DFT results

methylated amorphous SiO2 (a model of SiOCH), with 2.8 Si-CH3 and 1.4 OH per nm², carrying the product of O-H* + CoCp2 → O-Co(C5H5)* + CpH, H2 adsorbed, cell footprint 1.45 nm²
functional: transition-state theory on optB88-vdW//r²SCAN+rVV10
remark: not checked against measurements; one patch of a glass that a learned potential made; the precursor's own reaction is doubtful; the slab may have a lower form
log10 of the rate constant of molecular desorption in s⁻¹ (150 °C): 9.5
log10 of the rate constant of molecular desorption in s⁻¹ (250 °C): 10.7
log10 of the rate constant of molecular desorption in s⁻¹ (350 °C): 11.5
log10 of the rate constant of molecular desorption in s⁻¹ (450 °C): 12.1

bare TiN(100), tris(methylcyclopentadienyl)yttrium adsorbed on a full inhibitor layer of aniline (bound by aniline → C6H6N* + ½ H2; 4.5 per nm²), 1.78 nm² cell
functional: transition-state theory on optB88-vdW//r²SCAN+rVV10
remark: not checked against measurements; with estimated vibrations
log10 of the rate constant of molecular desorption in s⁻¹ (150 °C): 10.5
log10 of the rate constant of molecular desorption in s⁻¹ (250 °C): 12.0
log10 of the rate constant of molecular desorption in s⁻¹ (350 °C): 13.0